{"compound": "CdZnSn2O6", "space_group": "R3", "system": "+4.5% shear strain between [11-20] and [0001]", "method": "PBE0@PBE", "theoretical energy band gap [eV]": 3.4}
{"compound": "Cs2Se3", "space_group": "Cmc21", "method": "GW (G₀W₀@PBE)", "theoretical energy band gap [eV]": 1.8}